We ran v2-sregTM on orthorhombic FeCo3Pd3 intermetallic in Imm2 (at 4 GPa) and found that its calculated bandgap is 0.00 eV. When eta-AuSn4 in Ccce (+1.5% shear strain between [010] and [001]) is calculated with r²SCAN, the calculated bandgap is 0.00 eV. We ran GGA-PBEsol on trigonal AgAuNiSn intermetallic in P3m1 (at 2.5 GPa) and found that its calculated bandgap is 0.00 eV. We ran GGA-PBEsol on antiperovskite Sr3GeO in Pnma (-1.2% uniaxial strain along [010]) and found that its calculated bandgap is 0.28 eV.